{"compound": "O-doped Si (Fd-3m, 7.7×10²⁰ cm⁻³, 1.56 at.% substitutional O)", "system": "periodic array of neutral dopants, at the undoped r2SCAN lattice, site symmetry mm2, no spin-orbit coupling", "method": "HSE06 on r2SCAN geometries", "remark": "not checked against measurements", "shift of the valence band maximum on doping, referenced to the host atomic cores [eV]": -0.078, "retained spectral weight at the valence band maximum (VBM) [%]": 83, "O character of the VBM [%]": 1.1, "energy shift of the bottom of the conduction band on doping, with the cores of the host atoms lined up [eV]": 0.026, "unfolded spectral weight of the conduction band minimum [%]": 86, "O contribution to the conduction band minimum [%]": 1.0}
{"compound": "GaAs", "system": "tantalum in an interstitial position, net spin 3 μB at charge +2 and 2 μB at charge +1", "method": "DD-r2SCAN", "double donor level (2+/+) above E_v [eV]": 0.88, "double donor level (2+/+) below E_c [eV]": 0.47}